Simulation summary

Formula & Symmetry & Method & Volume [Å³ per atom] \\
\hline
intermetallic YRh$_2$AlGa & Fmm2, #42 & r²SCAN & 17.7 \\